Calculated properties

## HfSe2/MgBr2 heterostructure (HfSe2 bottom, MgBr2 top), layers parallel, AbC CaB stacking, sites lettered from the bottom, anions in capitals, strained to a common lattice
optB86b-vdW results
remark: not checked against measurements; sensitive to the choice of valence shells
E − E(AbC AbC): 64.83 meV per unit cell
interlayer distance between facing atomic planes: 3.747 angstrom

## ZrSSe (Se-Zr-S from the top) on SnSe2 halfway between AbC AbC and AbC BcA stacking, sites lettered from the bottom, anions in capitals, strained to a common lattice
rev-vdW-DF2 results
remark: not checked against measurements; sensitive to the choice of valence shells
E − E(AbC AbC): 21.71 meV per unit cell
interlayer distance between facing atomic planes: 3.123 angstrom

## parallel bilayer of CdI2-type ZnBr2 on PtSe2 in AbC CaB stacking, sites lettered from the bottom, anions in capitals, strained to a common lattice
optB86b-vdW results
remark: not checked against measurements; sensitive to the choice of valence shells
E − E(AbC AbC): 67.96 meV per unit cell
interlayer distance between facing atomic planes: 3.788 angstrom

## HfSSe (S-Hf-Se from the top) on SnS2 halfway between AbC AbC and AbC BcA stacking, sites lettered from the bottom, anions in capitals, strained to a common lattice
optB86b-vdW results
remark: not checked against measurements; sensitive to the choice of valence shells
E − E(AbC AbC): 24.32 meV per unit cell
interlayer distance between facing atomic planes: 3.137 angstrom